First-principles data

According to r2SCAN+rVV10, a shorted capacitor of wurtzite Al0.67Sc0.33N (0001) between Mo(110) electrodes (8 cation planes thick, ordered alloy with zigzag chains of the rarer cation, at +2% biaxial strain, bcc Mo strained to fit the film, abrupt single-domain model, at the interface that the polarization points toward) (remark: not checked against measurements; the electrode is strained by up to 5.7%) has a 2D density of Sc(film)···Mo(electrode) close contacts of 17.4 per nm², a closest Sc(film)···Mo(electrode) contact of 2.73 angstrom and an average Sc(film)–Mo(electrode) bond length of 3.50 angstrom.
At the r2SCAN with semicore states level, an O atom (bonded to 3 Ga at 1.85 to 2.02 Å) in a-GaZnO (Ga:Zn = 5:1) (defect-free, quenched sample 3) (remark: such values missed their lab check; a learned potential made the glass) shows a ¹⁷O NMR quadrupolar coupling parameter C_Q of 4.90 MHz.
According to r2SCAN molecular dynamics, one impact of a neutral 25 eV Ar atom on clean TiN(100) surface (incident along the normal, aimed at a point 0.1 Å from the middle of the widest gap between the top atoms, on a line that passes 1.40 Å from N at the top and 1.58 Å from N at the top, slab at 0 K) (remark: not checked against measurements; one trajectory, not a mean) has a final count N$_{broken}$ of broken slab bonds of 0.00.
At the r2SCAN level, an La atom inserted into amorphous TaN (relaxed from the largest voids, mean over sites) (remark: this method missed its lab check; a learned potential made the glass; other atoms move most in some hops; some hops end in hardly any well; an estimate, as the glass settled further at some sites; single hops understate the barrier to diffusion) shows an E$_{sol}$ at the saddle point of the easiest hop, referenced to bulk La of 2.24 eV.
According to PBE0-D3(BJ)//ωB97X-D3(BJ), gas-phase Nb(N(CH$_3$)$_2$)5 + H$_2$O$_2$ → Nb(N(CH$_3$)$_2$)4(OOH) + HN(CH$_3$)$_2$ (remark: the same calculation in ωB97M-V missed its lab check on transition metals' reaction enthalpies) has an enthalpy change of the reaction at 298 K of -69.2 kJ mol⁻¹.
According to rev-vdW-DF2, CH$_3$I on the (001) face of Al/Cu-terminated η2-CuAl in the b < c < a setting (remark: this method missed its lab check) has an E$_{ads}$ (negative if bound) of -0.60 eV and an E$_{form}$ (ref. CH$_4$(g), HI(g), H$_2$(g)) of 0.06 eV.
At the r2SCAN level, a free-standing 1.75 nm thick (110) film of HfN (Fm-3m) (11 atomic layers, 300 K, current along [1-10]) (remark: not checked against measurements; magnetic here, unlike the bulk, perhaps spuriously) shows a ballistic conductance per unit width G/W of 18.8 G₀/nm, a ballistic electrical conductance divided by cross-section area of 0.831 ×10¹⁵ S/m², a specific ballistic conductance (G/A) divided by its bulk value of 0.719, a conductivity normalised by its bulk value at the same constant τ of 0.514 and a ratio of majority-spin to total ballistic conductance of 52 %.
According to r2SCAN, an O atom (bonded to 2 In and 1 Ga; 3.51 Å from the defect) at an O vacancy with one H 3.6 Å away (charge -1; as H on metal; the missing O was bonded to 1 In, 2 Ga and 1 Zn; the metals nearest to the vacant site are Ga at 1.3 Å, In at 1.7 Å, Zn at 2.7 Å, Ga at 3.1 Å and Zn at 3.3 Å) in amorphous In-Ga-Zn-O (In:Ga:Zn = 2:1:3) (remark: not checked against measurements; a learned potential made the glass; metals trap two of the electrons, and in HSE06 such forms are almost never as stable as charge +1; without the cell's charged background, about 0.2 eV higher per unit of positive charge; with the core hole its sign may differ) has an initial-state O 1s core-level shift (CLS) from the mean O binding energy in the defect-free film of -0.33 eV and an initial-state O 1s core-level shift (CLS) from the same atom's binding energy in the pristine structure of -0.46 eV.